InI, (010) film, about 12 Å thick, with K for the outermost In; r2SCAN; ionisation energy 3.41 eV
Sn3S5Se [Cm], sheet, 2 layers; PBE+D3(BJ) (remark: doubtful); ionisation energy 6.18 eV
ordered GaP₀.₅As₀.₂₅Sb₀.₂₅ [R3m], (112̄0) face, 8.1 Å slab; PBE; ionisation energy 4.97 eV
orthorhombic bismuth trifluoride, (010) face, 3.6 Å slab; PBE+D3; ionisation energy 8.49 eV
AuCuI₂ [P3m1], (112̄0) face, 4.4 Å slab; PBE; ionisation energy 4.95 eV
Sb₂SeSTe [P2/m], freestanding sheet, 3-layer stack; PBEsol+D3(BJ); ionisation energy 5.30 eV
Al5P3As2 [R3m], (11-20) surface, 7.9 Å film; PBE; ionisation energy 5.55 eV
ordered KCl₀.₆Br₀.₄ [C2/m], (100) face, 19.9 Å slab; HSE06@PBE; ionisation energy 7.31 eV